Crystal, Case, Theory, Remark, BDE(0 K) [eV]
the gas-phase dissociation SnCl2(NEtMe) → SnCl2 + NEtMe, -, PBE0-D3(BJ)//ωB97X-D3(BJ), not checked against measurements, 1.05
the gas-phase dissociation WH2F2 → WH2F + F, -, B2GP-PLYP-D3(BJ)//ωB97X-D3(BJ), not checked against measurements; a ground state's spin is unsure, 5.83
gas-phase dissociation ScCl3(NHMe2) → ScCl2(NHMe2) + Cl, -, ωB97M-V//ωB97X-D3(BJ), not checked against measurements, 5.33
the gas-phase dissociation SiH(OH)2 → SiH(OH) + OH, -, ωB97M-V//ωB97X-D3(BJ), not checked against measurements, 3.80
gas-phase dissociation AlMe(acac) → Al(acac) + CH3, acac: acetylacetonato, B2GP-PLYP-D3(BJ)//ωB97X-D3(BJ), not checked against measurements, 1.89
reaction MoCl2I(g) → MoClI(g) + Cl(g), -, PBE0-D3(BJ)//ωB97X-D3(BJ), not checked against measurements, 3.91
the gas-phase dissociation N2O → N2 + O, parent molecule: nitrous oxide, r2SCAN-D4//ωB97X-D3(BJ), not checked against measurements, 2.22
reaction SiCl2(CO)(g) → SiCl2(g) + CO(g), -, B2GP-PLYP-D3(BJ)//ωB97X-D3(BJ), not checked against measurements, 0.07
gas-phase diatomic MoS dissociating to Mo + S, -, ωB97M-V//ωB97X-D3(BJ), not checked against measurements, 3.65
gas-phase dissociation MoF5(NHtBu) → MoF5 + NHtBu, -, B2GP-PLYP-D3(BJ)//ωB97X-D3(BJ), not checked against measurements, 2.48
reaction MoSF3(g) → MoF3(g) + S(g), -, CCSD(T)//ωB97X-D3(BJ), not checked against measurements; some of this molecule's thresholds have a large triples correction, 3.86
gas-phase dissociation H2 → H + H, parent molecule: hydrogen, CCSD(T)//ωB97X-D3(BJ), not checked against measurements, 4.43
gas-phase dissociation ZnEtI → ZnEt + I, -, PBE0-D3(BJ)//ωB97X-D3(BJ), not checked against measurements, 3.42
gas-phase dissociation EtOH → CH2OH + CH3, parent molecule: ethanol, PBE0-D3(BJ)//ωB97X-D3(BJ), not checked against measurements, 3.57
gas-phase dissociation PhCN → C7H4N (SMILES N#Cc1[c]cccc1) + H, parent molecule: benzonitrile, PBE0-D3(BJ)//ωB97X-D3(BJ), not checked against measurements, 4.71
gas-phase dissociation iPr → CMe2 + H, parent molecule: isopropyl radical, r2SCAN-D4//ωB97X-D3(BJ), not checked against measurements; a ground state's spin is unsure, 4.61
the gas-phase dissociation GeMe3(OSiMe3) → GeMe2(OSiMe3) + CH3, -, B2GP-PLYP-D3(BJ)//ωB97X-D3(BJ), not checked against measurements, 3.40
reaction C2HF(g) → CF(g) + CH(g), parent molecule: fluoroacetylene, r2SCAN-D4//ωB97X-D3(BJ), not checked against measurements, 7.58
gas-phase dissociation pyrrolidine → C4H8N (SMILES [CH]1CCCN1) + H, -, r2SCAN-D4//ωB97X-D3(BJ), not checked against measurements, 3.58
the gas-phase dissociation HC3N → NCC + CH, parent molecule: cyanoacetylene, PBE0-D3(BJ)//ωB97X-D3(BJ), not checked against measurements, 9.32
gas-phase dissociation PtHMe3 → PtMe3 + H, -, PBE0-D3(BJ)//ωB97X-D3(BJ), not checked against measurements, 2.24
reaction Si3Cl8(g) → Si(SiCl3)Cl2(g) + SiCl3(g), parent molecule: octachlorotrisilane, r2SCAN-D4//ωB97X-D3(BJ), not checked against measurements, 2.92
reaction GeF2I2(g) → GeF2I(g) + I(g), -, PBE0-D3(BJ)//ωB97X-D3(BJ), not checked against measurements, 2.53
gas-phase dissociation thiophene → C4H3S (SMILES [c]1ccsc1) + H, -, r2SCAN-D4//ωB97X-D3(BJ), not checked against measurements, 4.71